Simulation summary

1. triclinic C7H9AgF4O4S2 (P-1): r2SCAN+rVV10 electrons per atom (filled shells, Ag 4d) 9.9, band centre from the valence band top (filled shells, Ag 4d) -2.62 eV, electrons per atom (filled shells, H 1s) 0.6, band centre from the valence band top (filled shells, H 1s) -6.42 eV, electrons per atom (filled shells, C 2p) 2.4, band centre from the valence band top (filled shells, C 2p) -6.64 eV
2. rhombohedral Cr2 O6 Ti1 Zn1 (R3): r2SCAN+U electrons per atom (filled shells, Zn 3d) 9.9, band centre from the valence band top (filled shells, Zn 3d) -5.08 eV, electrons per atom (filled shells, Cr 3d) 4.1, band centre from the valence band top (filled shells, Cr 3d) -2.32 eV, electrons per atom (filled shells, Ti 3d) 1.9, band centre from the valence band top (filled shells, Ti 3d) -4.08 eV
3. monoclinic Ba1 Bi1 N1 O5 (Cm): r2SCAN meta-GGA electrons per atom (filled shells, Ba 5p) 5.9, band centre from the valence band top (filled shells, Ba 5p) -10.86 eV, electrons per atom (filled shells, Bi 6s) 1.6, band centre from the valence band top (filled shells, Bi 6s) -8.22 eV, electrons per atom (filled shells, Bi 6p) 1.5, band centre from the valence band top (filled shells, Bi 6p) -2.86 eV
4. monoclinic As1 Mo2 S2 (P2_1/m): r2SCAN meta-GGA electrons per atom (filled shells, Mo 4d) 5.2, band centre from the Fermi level (filled shells, Mo 4d) -3.30 eV, electrons per atom (filled shells, As 4s) 1.6, band centre from the Fermi level (filled shells, As 4s) -11.26 eV, electrons per atom (filled shells, As 4p) 3.5, band centre from the Fermi level (filled shells, As 4p) -3.35 eV
5. Mg3PdIn2 (Cmmm): r2SCAN meta-GGA electrons per atom (filled shells, Pd 4d) 9.6, band centre from the Fermi level (filled shells, Pd 4d) -3.29 eV, electrons per atom (filled shells, In 5s) 1.5, band centre from the Fermi level (filled shells, In 5s) -5.59 eV, electrons per atom (filled shells, In 5p) 2.9, band centre from the Fermi level (filled shells, In 5p) -3.00 eV
6. monoclinic Nb2 Pt1 Ta5 (C2/m): r2SCAN meta-GGA electrons per atom (filled shells, Ta 5d) 4.0, band centre from the Fermi level (filled shells, Ta 5d) -1.92 eV, electrons per atom (filled shells, Nb 4d) 4.3, band centre from the Fermi level (filled shells, Nb 4d) -1.91 eV, electrons per atom (filled shells, Pt 5d) 8.8, band centre from the Fermi level (filled shells, Pt 5d) -4.11 eV
7. monoclinic Co2 Pd5 Pt4 (P2/m): r2SCAN meta-GGA electrons per atom (filled shells, Co 3d) 7.5, band centre from the Fermi level (filled shells, Co 3d) -3.19 eV, electrons per atom (filled shells, Pd 4d) 9.3, band centre from the Fermi level (filled shells, Pd 4d) -2.64 eV, electrons per atom (filled shells, Pt 5d) 9.0, band centre from the Fermi level (filled shells, Pt 5d) -3.36 eV
8. orthorhombic Ca1 Mn1 O4 Sn1 (Imma): r2SCAN+U electrons per atom (filled shells, Mn 3d) 5.2, band centre from the valence band top (filled shells, Mn 3d) -2.70 eV, electrons per atom (filled shells, Sn 5s) 0.7, band centre from the valence band top (filled shells, Sn 5s) -7.66 eV, electrons per atom (filled shells, Sn 5p) 0.9, band centre from the valence band top (filled shells, Sn 5p) -5.32 eV
9. Ba2RhPdBi4 (Amm2): r2SCAN+rVV10 electrons per atom (filled shells, Bi 6s) 1.8, band centre from the Fermi level (filled shells, Bi 6s) -11.05 eV, electrons per atom (filled shells, Bi 6p) 3.7, band centre from the Fermi level (filled shells, Bi 6p) -2.74 eV
10. orthorhombic Mg3 Ni4 P4 (Immm): r2SCAN meta-GGA electrons per atom (filled shells, Ni 3d) 8.9, band centre from the Fermi level (filled shells, Ni 3d) -2.45 eV, electrons per atom (filled shells, P 3p) 4.3, band centre from the Fermi level (filled shells, P 3p) -4.84 eV
11. cubic ordered GaSb0.25As0.75 (P-43m): r2SCAN+rVV10 electrons per atom (filled shells, Ga 4s) 1.1, band centre from the valence band top (filled shells, Ga 4s) -7.07 eV, electrons per atom (filled shells, Ga 4p) 1.9, electrons per atom (filled shells, Sb 5s) 1.4, band centre from the valence band top (filled shells, Sb 5s) -9.48 eV, electrons per atom (filled shells, Sb 5p) 3.4
12. tetragonal Cu1 Na1 Te1 (P4/nmm): r2SCAN meta-GGA electrons per atom (filled shells, Cu 3d) 9.9, band centre from the valence band top (filled shells, Cu 3d) -2.38 eV, electrons per atom (filled shells, Te 5s) 1.8, band centre from the valence band top (filled shells, Te 5s) -11.71 eV, electrons per atom (filled shells, Te 5p) 5.1, band centre from the valence band top (filled shells, Te 5p) -3.25 eV
13. Sr2(Cl2)(SeO4)2 (C2/m): r2SCAN meta-GGA electrons per atom (filled shells, Se 4p) 1.4, band centre from the valence band top (filled shells, Se 4p) -5.02 eV, electrons per atom (filled shells, Cl 3p) 4.8, band centre from the valence band top (filled shells, Cl 3p) -2.53 eV, electrons per atom (filled shells, O 2p) 5.0, band centre from the valence band top (filled shells, O 2p) -1.86 eV
14. cubic Ag3 Ni4 O12 Sr1 (Im-3): r2SCAN+U electrons per atom (filled shells, Ag 4d) 9.0, band centre from the Fermi level (filled shells, Ag 4d) -4.02 eV, electrons per atom (filled shells, Ni 3d) 8.0, band centre from the Fermi level (filled shells, Ni 3d) -3.65 eV, electrons per atom (filled shells, O 2p) 5.0, band centre from the Fermi level (filled shells, O 2p) -3.01 eV
15. tetragonal O1 Po1 Zr1 (P4/nmm): r2SCAN+rVV10 electrons per atom (filled shells, Zr 4d) 2.1, band centre from the valence band top (filled shells, Zr 4d) -4.26 eV, electrons per atom (filled shells, Po 6p) 4.4, band centre from the valence band top (filled shells, Po 6p) -2.52 eV, electrons per atom (filled shells, O 2p) 4.9, band centre from the valence band top (filled shells, O 2p) -6.15 eV
16. monoclinic Eu1 Na1 O2 (C2/c): r2SCAN meta-GGA electrons per atom (filled shells, Eu 5d) 1.3, band centre from the Fermi level (filled shells, Eu 5d) -2.94 eV, electrons per atom (filled shells, Eu 4f) 6.2, band centre from the Fermi level (filled shells, Eu 4f) -1.22 eV, electrons per atom (filled shells, O 2p) 4.9, band centre from the Fermi level (filled shells, O 2p) -2.44 eV